{"compound": "Hf3Co6B3SiGe2", "space_group": "Fmm2", "method": "r2SCAN+rVV10", "electronic DOS in a window of about ±0.4 eV centered on the Fermi energy [states/eV per atom]": 0.438, "enthalpy of mixing ΔH_mix from the I4mm end members HfCo2BSi and HfCo2BGe [meV atom⁻¹]": 2.934}
{"compound": "Sr6AgCu", "space_group": "P-31c", "system": "Pt(Ag) center, sublattice concentration 1/4", "method": "PBEsol", "electronic DOS in a window of about ±0.4 eV centered on the Fermi energy [states/eV per atom]": 0.885}
{"compound": "Fe6Pt3PdNi2", "space_group": "P4/mmm", "system": "Co(Fe) center (site 1 of 3), 16.7% Co substitution", "method": "AM05", "electronic DOS in a window of about ±0.4 eV centered on the Fermi energy [states/eV per atom]": 0.929, "spin polarization near the Fermi level [%]": -54.19, "net spin magnetic moment per cell [Bohr magnetons]": 18.44, "highest spin magnetic moment among all atomic sites [Bohr magnetons]": 2.833}
{"compound": "Zr6AgIn", "space_group": "Pm-3", "system": "V(Ag) (q = 0) center, 32-atom host supercell", "method": "PBEsol", "electronic DOS in a window of about ±0.4 eV centered on the Fermi energy [states/eV per atom]": 1.032}
{"compound": "Mg4IrPtSn2", "space_group": "P-6m2", "method": "PBEsol+SOC", "electronic DOS in a window of about ±0.4 eV centered on the Fermi energy [states/eV per atom]": 0.220}
{"compound": "ordered Hf0.5Zr1.5Ni3", "space_group": "Cm", "method": "HSE06", "electronic DOS in a window of about ±0.4 eV centered on the Fermi energy [states/eV per atom]": 0.702, "enthalpy of mixing ΔH_mix from the Cmce end members Zr2Ni3 and Hf2Ni3 [meV atom⁻¹]": -1.096}
{"compound": "Au7CuSn8", "space_group": "P-3m1", "method": "PBEsol", "electronic DOS in a window of about ±0.4 eV centered on the Fermi energy [states/eV per atom]": 0.351}
{"compound": "MgYAu4Al2", "space_group": "R-3m", "system": "V(Mg) (q = 0) center, 32-atom host supercell", "method": "HSE06", "electronic DOS in a window of about ±0.4 eV centered on the Fermi energy [states/eV per atom]": 0.290}
{"compound": "Y2Ni4CuAs3", "space_group": "P-4m2", "method": "LDA", "electronic DOS in a window of about ±0.4 eV centered on the Fermi energy [states/eV per atom]": 0.577}
{"compound": "Ba3Ru2O7", "space_group": "I4/mmm", "system": "Cl(O) center (site 2 of 3), 7.14% Cl substitution", "method": "r2SCAN+D3(BJ)", "electronic DOS in a window of about ±0.4 eV centered on the Fermi energy [states/eV per atom]": 0.254, "spin polarization near the Fermi level [%]": -76.04, "net spin magnetic moment per cell [Bohr magnetons]": 9.226, "highest spin magnetic moment among all atomic sites [Bohr magnetons]": 1.764}
{"compound": "ScNiCu", "space_group": "I4mm", "system": "Pd substituting for Cu, 1 in 9", "method": "PBEsol", "electronic DOS in a window of about ±0.4 eV centered on the Fermi energy [states/eV per atom]": 0.705}
{"compound": "Ir2CuAl4", "space_group": "R-3m", "method": "r2SCAN", "electronic DOS in a window of about ±0.4 eV centered on the Fermi energy [states/eV per atom]": 0.257}
{"compound": "Y4Bi2AsTe", "space_group": "P2/m", "method": "HSEsol", "electronic DOS in a window of about ±0.4 eV centered on the Fermi energy [states/eV per atom]": 0.268}
{"compound": "Ru3CoRh2Al6", "space_group": "Cmmm", "method": "r2SCAN+rVV10", "electronic DOS in a window of about ±0.4 eV centered on the Fermi energy [states/eV per atom]": 0.432}
{"compound": "Sc6GeAs2Te3", "space_group": "P-1", "method": "r2SCAN", "electronic DOS in a window of about ±0.4 eV centered on the Fermi energy [states/eV per atom]": 0.381}
{"compound": "Zr2Ti2NbN5", "space_group": "R3m", "system": "V(Zr) (q = 0) center (site 2 of 2), 40-atom host supercell", "method": "r2SCAN+SOC", "remark": "doubtful: the cells may differ in a second way, such as a distortion that only some of them made, so their differences needn't come from the stated change", "electronic DOS in a window of about ±0.4 eV centered on the Fermi energy [states/eV per atom]": 0.345}